Computed values

compound	space group	case	theory	result	measured
GeO<sub>3</sub>Sr	No. 221	-	r2SCAN meta-GGA	density 6.27 g/cc; energy relative to the most stable decomposition products 77 meV atom⁻¹; cohesive energy E<sub>c</sub> 5.25 eV/atom	GeO3Sr (triclinic, P-1): density = 4.47 g/cm³ (direct density measurement)
hexagonal FeInO<sub>3</sub>	No. 194	-	r2SCAN+U	maximum local magnetic moment 3.84 Bohr magnetons; magnetisation μ<sub>0M</sub> 0.00 T; energy of the lowest non-ferromagnetic order relative to the ferromagnetic state -190 meV per magnetic atom	-
AlO<sub>4</sub>Ta	No. 60	-	a fit to the RPA's screening (on r2SCAN's bands)	inverse screening radius 1.45 Å⁻¹	-
α-KNO3	Pnma	(101) surface	r2SCAN meta-GGA	surface energy 0.16 J m-2	-